We ran r²SCAN on InAs [P6_3/mmc, No. 194] and found that its density of states within about 0.2 eV of the Fermi level is 0.356 states/eV per atom and its mean Fermi velocity is 7.443 10⁵ m/s. When PtAgCuAl [Pmmm] (+2% biaxial strain in the (001) plane) is calculated with SCAN, the density of states within about 0.2 eV of the Fermi level is 0.355 states/eV per atom and the mean Fermi velocity is 7.247 10⁵ m/s. We ran LAK on Nb2CSi [R-3m] and found that its density of states within about 0.2 eV of the Fermi level is 0.580 states/eV per atom and its mean Fermi velocity is 4.753 10⁵ m/s. When HfTiSiGe [Pm, No. 6] is calculated with r²SCAN, the density of states within about 0.2 eV of the Fermi level is 0.313 states/eV per atom. When Ba2HfZrTe6 [P-3m1, No. 164] (under 2 GPa) is calculated with GGA-PBE, the density of states within about 0.2 eV of the Fermi level is 0.381 states/eV per atom. When NiSb2 [Pnnm] is calculated with LDA, the density of states within about 0.2 eV of the Fermi level is 0.421 states/eV per atom. When Y3GaC [Pm-3m, No. 221] is calculated with GGA-PBE (remark: doubtful), the density of states within about 0.2 eV of the Fermi level is 0.219 states/eV per atom. When AgCdN [P63/mmc] is calculated with GGA-PBE (remark: doubtful), the density of states within about 0.2 eV of the Fermi level is 0.163 states/eV per atom. We ran r²SCAN on Ti3PdSi4 [Pmmm, No. 47] (under 16 GPa) and found that its density of states within about 0.2 eV of the Fermi level is 0.539 states/eV per atom. When AuYO2 [P3m1, No. 156] is calculated with LAK, the density of states within about 0.2 eV of the Fermi level is 0.229 states/eV per atom and the mean Fermi velocity is 3.710 10⁵ m/s. When Ti2CN [R-3m, No. 166] (+3% (0001) biaxial strain) is calculated with GGA-PBEsol, the density of states within about 0.2 eV of the Fermi level is 0.328 states/eV per atom, the mean Fermi velocity is 5.837 10⁵ m/s, the energy relative to the unstrained cell is 30.53 meV/atom and the mean in-plane stress, positive in tension is 16.46 GPa. We ran GFN1-xTB (tight binding) on β-tin Si [I41/amd] (+2% biaxial strain in the (001) plane, other dimensions held) and found that its density of states within about 0.2 eV of the Fermi level is 0.548 states/eV per atom, its mean Fermi velocity is 7.930 10⁵ m/s, its energy relative to the unstrained cell is 11.00 meV/atom and its mean in-plane stress, positive in tension is 4.723 GPa. When SnGe [P3m1, No. 156] is calculated with WC+SOC, the density of states within about 0.2 eV of the Fermi level is 0.498 states/eV per atom and the mean Fermi velocity is 9.528 10⁵ m/s. When MnCoNiGe [F-43m, No. 216] is calculated with GGA-PBEsol, the density of states within about 0.2 eV of the Fermi level is 0.951 states/eV per atom, the mean Fermi velocity is 2.875 10⁵ m/s, the spin polarisation near the Fermi level is -44.17 % and the largest spin moment on one atom is 3.089 μB. When Hf3Ru3BiAsP [P-6] is calculated with RPBE, the density of states within about 0.2 eV of the Fermi level is 0.447 states/eV per atom. When AgNi2Al3 [P2/m, No. 10] is calculated with LAK, the density of states within about 0.2 eV of the Fermi level is 0.303 states/eV per atom.